First-principles data

At the DFT-r2SCAN level, tetragonal YCrAl5 (P4/mmm) shows a resistivity × MFP, worst axis of 16.9 ×10⁻¹⁶ Ω m² and a spin polarization of the current of -29 %.
According to DFT-r2SCAN, CaInGe (C2/m) has a resistivity × MFP, worst axis of 57.3 ×10⁻¹⁶ Ω m².